Computed values

According to r2SCAN+rVV10 shifted to the HSE06 gap, tetragonal K₂RaSnTe₄ (I4̄2m, No. 121) has a theoretical E_onset − Eg of 0.72 eV, a threshold energy for direct absorption of 10 per micrometer of 2.55 eV, an α_direct at λ = 589 nm of 0.35 per μm and an ideal solar conversion efficiency of a 0.5 micron thick PV cell without phonon-assisted absorption of 12.8 %.
At the r2SCAN+rVV10 shifted to the HSE06 gap level, orthorhombic Cu₃TaTe₂Se₂ (Cmm2, No. 35) shows a theoretical E_onset − Eg of 0.70 eV, a threshold energy for direct absorption of 10 per micrometer of 2.77 eV, an α_direct at λ = 589 nm of 0.00 per μm and an ideal solar conversion efficiency of a 0.5 micron thick PV cell without phonon-assisted absorption of 9.0 %.
At the r2SCAN+rVV10 shifted to the HSE06 gap level, monoclinic SrIBr₂ (C2/m, No. 12) shows a theoretical E_onset − Eg of 0.42 eV, a threshold energy for direct absorption of 10 per micrometer of 3.41 eV, an α_direct at λ = 589 nm of 0.00 per μm and an ideal solar conversion efficiency of a 0.5 micron thick PV cell without phonon-assisted absorption of 2.9 %.
At the r2SCAN+rVV10 shifted to the HSE06 gap level, monoclinic Rb₂NbCl₄F₂ (C2/m, No. 12) shows a theoretical E_onset − Eg of 0.55 eV, a threshold energy for direct absorption of 10 per micrometer of 3.23 eV, an α_direct at λ = 589 nm of 0.00 per μm and an ideal solar conversion efficiency of a 0.5 micron thick PV cell without phonon-assisted absorption of 1.6 %.
At the r2SCAN+U+rVV10 shifted to the HSE06 gap level, triclinic W₂NCl₈ (P1̄, No. 2) shows a theoretical E_onset − Eg of 0.18 eV, a threshold energy for direct absorption of 10 per micrometer of 2.60 eV, an α_direct at λ = 589 nm of 3.2 per μm and an ideal solar conversion efficiency of a 0.5 micron thick PV cell without phonon-assisted absorption of 17.2 %.
At the r2SCAN+rVV10 shifted to the HSE06 gap level, rhombohedral HgGeBr₂ (R3m, No. 160) shows a theoretical E_onset − Eg of 0.83 eV, a threshold energy for direct absorption of 10 per micrometer of 3.09 eV, an α_direct at λ = 589 nm of 0.00 per μm and an ideal solar conversion efficiency of a 0.5 micron thick PV cell without phonon-assisted absorption of 5.2 %.
According to r2SCAN shifted to the HSE06 gap, orthorhombic AgPdSbS₃ (P2₁2₁2₁, No. 19) has a theoretical E_onset − Eg of 0.14 eV, a threshold energy for direct absorption of 10 per micrometer of 2.00 eV, an α_direct at λ = 589 nm of 16 per μm and an ideal solar conversion efficiency of a 0.5 micron thick PV cell without phonon-assisted absorption of 25.8 %.
At the r2SCAN shifted to the HSE06 gap level, tetragonal neodymium oxytelluride (I4/mmm, No. 139) (remark: 4f levels left out) shows a theoretical E_onset − Eg of 0.71 eV, a threshold energy for direct absorption of 10 per micrometer of 3.14 eV, an α_direct at λ = 589 nm of 0.00 per μm and an ideal solar conversion efficiency of a 0.5 micron thick PV cell without phonon-assisted absorption of 3.6 %.
At the r2SCAN shifted to the HSE06 gap level, triclinic Li₂BiS₃ (P1̄, No. 2) shows a theoretical E_onset − Eg of 0.17 eV, a threshold energy for direct absorption of 10 per micrometer of 2.74 eV, an α_direct at λ = 589 nm of 0.00 per μm and an ideal solar conversion efficiency of a 0.5 micron thick PV cell without phonon-assisted absorption of 17.0 %.
At the r2SCAN+U shifted to the HSE06 gap level, triclinic Fe₂CrTi₃(PO₄)₆ (P1, No. 1) shows a theoretical E_onset − Eg of 0.00 eV, a threshold energy for direct absorption of 10 per micrometer of 1.56 eV, an α_direct at λ = 589 nm of 0.00 per μm and an ideal solar conversion efficiency of a 0.5 micron thick PV cell without phonon-assisted absorption of 13.7 %.
At the r2SCAN+U shifted to the HSE06 gap level, triclinic Sr₂ZrWO₆ (P1̄, No. 2) shows a theoretical E_onset − Eg of 1.90 eV, a threshold energy for direct absorption of 10 per micrometer of 2.67 eV, an α_direct at λ = 589 nm of 0.31 per μm and an ideal solar conversion efficiency of a 0.5 micron thick PV cell without phonon-assisted absorption of 4.8 %.
At the r2SCAN shifted to the HSE06 gap level, Ba2NpO4 (I4/mmm) shows a theoretical E_onset − Eg of 0.44 eV, a threshold energy for direct absorption of 10 per micrometer of 3.64 eV, an α_direct at λ = 589 nm of 0.00 per μm and an ideal solar conversion efficiency of a 0.5 micron thick PV cell without phonon-assisted absorption of 3.6 %.
According to r2SCAN+rVV10 shifted to the HSE06 gap, monoclinic TlCeAlS₄ (P2₁/m, No. 11) has a theoretical E_onset − Eg of 0.01 eV, a threshold energy for direct absorption of 10 per micrometer of 1.92 eV, an α_direct at λ = 589 nm of 21 per μm and an ideal solar conversion efficiency of a 0.5 micron thick PV cell without phonon-assisted absorption of 32.9 %.
According to r2SCAN+rVV10 shifted to the HSE06 gap, monoclinic Li₂PaTe₃ (C2/m, No. 12) has a theoretical E_onset − Eg of 0.06 eV, a threshold energy for direct absorption of 10 per micrometer of 3.19 eV, an α_direct at λ = 589 nm of 1.8 per μm and an ideal solar conversion efficiency of a 0.5 micron thick PV cell without phonon-assisted absorption of 17.0 %.
At the r2SCAN+U shifted to the HSE06 gap level, rhombohedral Cs₂MnSn₃O₈ (R3m, No. 160) shows a theoretical E_onset − Eg of 2.11 eV, a threshold energy for direct absorption of 10 per micrometer of 5.08 eV, an α_direct at λ = 589 nm of 0.00 per μm and an ideal solar conversion efficiency of a 0.5 micron thick PV cell without phonon-assisted absorption of 2.7 %.
At the r2SCAN shifted to the HSE06 gap level, LiAcTh2N4 (Cmcm) shows a theoretical E_onset − Eg of 0.65 eV, a threshold energy for direct absorption of 10 per micrometer of 3.38 eV, an α_direct at λ = 589 nm of 0.78 per μm and an ideal solar conversion efficiency of a 0.5 micron thick PV cell without phonon-assisted absorption of 12.8 %.
At the r2SCAN shifted to the HSE06 gap level, tetragonal HgBeSe₂ (I4̄2d, No. 122) shows a theoretical E_onset − Eg of 0.11 eV, a threshold energy for direct absorption of 10 per micrometer of 2.99 eV, an α_direct at λ = 589 nm of 2.8 per μm and an ideal solar conversion efficiency of a 0.5 micron thick PV cell without phonon-assisted absorption of 22.5 %.
According to r2SCAN shifted to the HSE06 gap + SOC, Tl4PbI6 (Pbam) has a theoretical E_onset − Eg of 0.21 eV, a threshold energy for direct absorption of 10 per micrometer of 2.74 eV, an α_direct at λ = 589 nm of 0.00 per μm and an ideal solar conversion efficiency of a 0.5 micron thick PV cell without phonon-assisted absorption of 13.4 %.
At the r2SCAN+rVV10 shifted to the HSE06 gap level, W2MoTe2S4 (P-6m2) shows a theoretical E_onset − Eg of 1.02 eV, a threshold energy for direct absorption of 10 per micrometer of 1.29 eV, an α_direct at λ = 589 nm of 19 per μm and an ideal solar conversion efficiency of a 0.5 micron thick PV cell without phonon-assisted absorption of 0.4 %.
At the r2SCAN shifted to the HSE06 gap level, triclinic Ge₇Si₉ (P1, No. 1) shows a theoretical E_onset − Eg of 1.31 eV, a threshold energy for direct absorption of 10 per micrometer of 2.71 eV, an α_direct at λ = 589 nm of 0.42 per μm and an ideal solar conversion efficiency of a 0.5 micron thick PV cell without phonon-assisted absorption of 8.7 %.
At the r2SCAN+rVV10 shifted to the HSE06 gap level, triclinic C₁₃H₈Br₂ClNO (P1̄, No. 2) shows a theoretical E_onset − Eg of 0.06 eV, a threshold energy for direct absorption of 10 per micrometer of 2.97 eV, an α_direct at λ = 589 nm of 0.00 per μm and an ideal solar conversion efficiency of a 0.5 micron thick PV cell without phonon-assisted absorption of 4.9 %.
According to r2SCAN+rVV10 shifted to the HSE06 gap, orthorhombic Y₂CuScTe₅ (Cmc2₁, No. 36) has a theoretical E_onset − Eg of 0.51 eV, a threshold energy for direct absorption of 10 per micrometer of 1.47 eV, an α_direct at λ = 589 nm of 18 per μm and an ideal solar conversion efficiency of a 0.5 micron thick PV cell without phonon-assisted absorption of 11.8 %.
According to r2SCAN+U shifted to the HSE06 gap, monoclinic CaBiNiO₅ (P2₁/c, No. 14) has a theoretical E_onset − Eg of 0.19 eV, a threshold energy for direct absorption of 10 per micrometer of 3.16 eV, an α_direct at λ = 589 nm of 0.00 per μm and an ideal solar conversion efficiency of a 0.5 micron thick PV cell without phonon-assisted absorption of 9.6 %.
According to r2SCAN+U shifted to the HSE06 gap, rhombohedral Rb₂TlNiF₆ (R3̄, No. 148) has a theoretical E_onset − Eg of 0.71 eV, a threshold energy for direct absorption of 10 per micrometer of 2.33 eV, an α_direct at λ = 589 nm of 0.00 per μm and an ideal solar conversion efficiency of a 0.5 micron thick PV cell without phonon-assisted absorption of 8.9 %.
According to r2SCAN+rVV10 shifted to the HSE06 gap, monoclinic BGSe (Pc, No. 7) has a theoretical E_onset − Eg of 0.19 eV, a threshold energy for direct absorption of 10 per micrometer of 3.51 eV, an α_direct at λ = 589 nm of 0.00 per μm and an ideal solar conversion efficiency of a 0.5 micron thick PV cell without phonon-assisted absorption of 7.6 %.
At the r2SCAN shifted to the HSE06 gap + SOC level, rhombohedral Ca₃Sb₂Te₂S₄ (R3̄m, No. 166) shows a theoretical E_onset − Eg of 0.07 eV, a threshold energy for direct absorption of 10 per micrometer of 1.99 eV, an α_direct at λ = 589 nm of 16 per μm and an ideal solar conversion efficiency of a 0.5 micron thick PV cell without phonon-assisted absorption of 30.6 %.
At the r2SCAN+rVV10 shifted to the HSE06 gap level, monoclinic In₂GeSe₄ (C2/m, No. 12) shows a theoretical E_onset − Eg of 0.69 eV, a threshold energy for direct absorption of 10 per micrometer of 1.36 eV, an α_direct at λ = 589 nm of 19 per μm and an ideal solar conversion efficiency of a 0.5 micron thick PV cell without phonon-assisted absorption of 11.1 %.
According to r2SCAN+rVV10 shifted to the HSE06 gap, triclinic CuC₅NH₅Cl₃ (P1̄, No. 2) has a theoretical E_onset − Eg of 0.00 eV, a threshold energy for direct absorption of 10 per micrometer of 2.71 eV, an α_direct at λ = 589 nm of 0.00 per μm and an ideal solar conversion efficiency of a 0.5 micron thick PV cell without phonon-assisted absorption of 6.7 %.
At the r2SCAN shifted to the HSE06 gap level, Ca8P5H (I-4) shows a theoretical E_onset − Eg of 0.29 eV, a threshold energy for direct absorption of 10 per micrometer of 2.78 eV, an α_direct at λ = 589 nm of 0.00 per μm and an ideal solar conversion efficiency of a 0.5 micron thick PV cell without phonon-assisted absorption of 11.3 %.
According to r2SCAN+rVV10 shifted to the HSE06 gap, Rb2Cd2Se2S (C2/m) has a theoretical E_onset − Eg of 0.12 eV, a threshold energy for direct absorption of 10 per micrometer of 3.24 eV, an α_direct at λ = 589 nm of 0.00 per μm and an ideal solar conversion efficiency of a 0.5 micron thick PV cell without phonon-assisted absorption of 14.0 %.
According to r2SCAN shifted to the HSE06 gap + SOC, BiIrBr6 (C2) has a theoretical E_onset − Eg of 0.12 eV, a threshold energy for direct absorption of 10 per micrometer of 2.54 eV, an α_direct at λ = 589 nm of 0.00 per μm and an ideal solar conversion efficiency of a 0.5 micron thick PV cell without phonon-assisted absorption of 14.1 %.
At the r2SCAN shifted to the HSE06 gap level, triclinic Li₃Nb₄O₁₂ (P1, No. 1) shows a theoretical E_onset − Eg of 0.09 eV, a threshold energy for direct absorption of 10 per micrometer of 5.31 eV, an α_direct at λ = 589 nm of 0.45 per μm and an ideal solar conversion efficiency of a 0.5 micron thick PV cell without phonon-assisted absorption of 18.6 %.